Task: estimate the r2SCAN result for orthorhombic Na5 S4 Tl1 [P21212].
Answer: net magnetic moment μ 0.00 Bohr magnetons per atom